Li4YNp3S8 (R-3m) | DFT (r2SCAN) | Li–S nearest-neighbor distance 2.75 Å | Y–S nearest-neighbor distance 2.75 Å | Np–S nearest-neighbor distance 2.79 Å
Cs2Ga3(As3O10)(AsO4)2 (C2/c, no. 15) | DFT (r2SCAN) | As–O nearest-neighbor distance 1.65 Å | Ga–O nearest-neighbor distance 1.88 Å | Cs–O nearest-neighbor distance 2.98 Å
In5Ga6Sn (C2/m) | DFT (r2SCAN) | Ga–Sn nearest-neighbor distance 2.99 Å | In–Ga nearest-neighbor distance 2.99 Å
rubidium cerium neptunium sulfide (Rb2Ce2NpS6) (C2/m, no. 12) | r²SCAN+rVV10 | Np–S nearest-neighbor distance 2.71 Å | Ce–S nearest-neighbor distance 2.84 Å | Rb–S nearest-neighbor distance 3.35 Å
TaW2Mo5 intermetallic (I4/mmm, no. 139) | DFT (r2SCAN) | smallest molybdenum–molybdenum separation d_min 2.75 Å | Ta–Mo nearest-neighbor distance 2.75 Å | W–Mo nearest-neighbor distance 2.75 Å
Co3Ni intermetallic (P4/mmm, no. 123) | DFT (r2SCAN) | smallest cobalt–cobalt separation d_min 2.47 Å | smallest nickel–nickel separation d_min 2.47 Å
C6H6I2N2O (P-1, no. 2) | r²SCAN+rVV10 | smallest iodine–iodine separation d_min 2.84 Å
potassium sodium selenide (K3NaSe2) (Ibam, no. 72) | r²SCAN+rVV10 | Na–Se nearest-neighbor distance 2.94 Å | K–Se nearest-neighbor distance 3.19 Å
Ca3ZnGa2 intermetallic (Cmmm, no. 65) | DFT (r2SCAN) | Ca–Ga nearest-neighbor distance 3.15 Å | Ca–Zn nearest-neighbor distance 3.16 Å
scandium zirconium phosphide (ScZr4P5) (I4/mmm, no. 139) | DFT (r2SCAN) | Sc–P nearest-neighbor distance 2.64 Å | Zr–P nearest-neighbor distance 2.65 Å
Y3RhPt2ZnSn2 (Amm2) | DFT (r2SCAN) | Rh–Zn nearest-neighbor distance 2.70 Å | Rh–Sn nearest-neighbor distance 2.71 Å | Pt–Zn nearest-neighbor distance 2.82 Å | Y–Pt nearest-neighbor distance 2.94 Å
Mg6Rh5Pt (Immm) | DFT (r2SCAN) | Mg–Rh nearest-neighbor distance 2.67 Å | Mg–Pt nearest-neighbor distance 2.70 Å
Ti4Zn5Ga intermetallic (C2/m, no. 12) | DFT (r2SCAN) | Ti–Ga nearest-neighbor distance 2.73 Å | Ti–Zn nearest-neighbor distance 2.73 Å | smallest zinc–zinc separation d_min 2.73 Å
thallium tin sulfide (Tl4SnS4) (P2_1/c, no. 14) | r²SCAN+rVV10 | Sn–S nearest-neighbor distance 2.40 Å | Tl–S nearest-neighbor distance 2.98 Å
FrAs4O6I (P6/mmm, no. 191) | r²SCAN+rVV10 | As–O nearest-neighbor distance 1.81 Å | Fr–O nearest-neighbor distance 3.33 Å | As–I nearest-neighbor distance 3.63 Å
Pd2AuZn intermetallic (I4/mmm, no. 139) | DFT (r2SCAN) | Pd–Au nearest-neighbor distance 2.73 Å | Pd–Zn nearest-neighbor distance 2.73 Å
Ac(CN2)Br (P2_1/m, no. 11) | DFT (r2SCAN) | C–N nearest-neighbor distance 1.21 Å | Ac–N nearest-neighbor distance 2.67 Å | Ac–Br nearest-neighbor distance 3.26 Å
Cr2RhIr intermetallic (Pmmm, no. 47) | DFT (r2SCAN) | Cr–Ir nearest-neighbor distance 2.66 Å | Cr–Rh nearest-neighbor distance 2.67 Å
Mg2Ag5 (C2/c) | DFT (r2SCAN) | Mg–Ag nearest-neighbor distance 2.83 Å | smallest silver–silver separation d_min 2.88 Å
NbV4Cr5 (P4/mmm) | DFT (r2SCAN) | V–Cr nearest-neighbor distance 2.55 Å | Nb–Cr nearest-neighbor distance 2.67 Å
C16H10ClN3O2Zn (P2_1/m, no. 11) | r²SCAN+rVV10 | C–H nearest-neighbor distance 1.08 Å | C–O nearest-neighbor distance 1.26 Å | C–N nearest-neighbor distance 1.34 Å | smallest carbon–carbon separation d_min 1.38 Å | Zn–N nearest-neighbor distance 2.09 Å | Zn–Cl nearest-neighbor distance 2.25 Å
CaMg14Co intermetallic (P-6m2, no. 187) | DFT (r2SCAN) | Mg–Co nearest-neighbor distance 2.97 Å | smallest magnesium–magnesium separation d_min 3.02 Å | Ca–Mg nearest-neighbor distance 3.21 Å
C3H6N14O2 (P-1) | r²SCAN+rVV10 | H–N nearest-neighbor distance 1.01 Å | H–O nearest-neighbor distance 1.09 Å | smallest nitrogen–nitrogen separation d_min 1.27 Å | C–N nearest-neighbor distance 1.30 Å | O–N nearest-neighbor distance 1.30 Å
Nb3PdAu intermetallic (I4mm, no. 107) | DFT (r2SCAN) | Nb–Pd nearest-neighbor distance 2.76 Å | Nb–Au nearest-neighbor distance 2.83 Å | smallest niobium–niobium separation d_min 2.83 Å
cesium strontium tin selenide (Cs4SrSn3Se9) (R3, no. 146) | r²SCAN+rVV10 | Sn–Se nearest-neighbor distance 2.49 Å | Sr–Se nearest-neighbor distance 3.10 Å | Cs–Se nearest-neighbor distance 3.67 Å
NaCuC2 (P4/mmm) | DFT (r2SCAN) | smallest carbon–carbon separation d_min 1.24 Å | Cu–C nearest-neighbor distance 1.83 Å | Na–C nearest-neighbor distance 2.71 Å
FeRh5Ir6 intermetallic (Immm, no. 71) | DFT (r2SCAN) | Fe–Ir nearest-neighbor distance 2.68 Å | Rh–Ir nearest-neighbor distance 2.68 Å | smallest rhodium–rhodium separation d_min 2.69 Å
molybdenum chromium aluminum boride (MoCrAl2B2) (Amm2, no. 38) | DFT (r2SCAN) | smallest boron–boron separation d_min 1.76 Å | Al–B nearest-neighbor distance 2.16 Å | Cr–B nearest-neighbor distance 2.23 Å | Mo–B nearest-neighbor distance 2.31 Å
C14H24O2 (P21) | r²SCAN+rVV10 | H–O nearest-neighbor distance 0.97 Å | C–H nearest-neighbor distance 1.09 Å | C–O nearest-neighbor distance 1.22 Å | smallest carbon–carbon separation d_min 1.50 Å
Mg2Ir5PtB2 (P4/mbm) | DFT (r2SCAN) | Ir–B nearest-neighbor distance 2.13 Å | Ir–Pt nearest-neighbor distance 2.68 Å | Mg–B nearest-neighbor distance 2.70 Å
RbHSeO4 (P212121) | DFT (r2SCAN) | H–O nearest-neighbor distance 1.02 Å | Se–O nearest-neighbor distance 1.62 Å | Rb–O nearest-neighbor distance 2.92 Å
FeCoAl2 intermetallic (P4/mmm, no. 123) | DFT (r2SCAN) | Co–Al nearest-neighbor distance 2.48 Å | Fe–Al nearest-neighbor distance 2.48 Å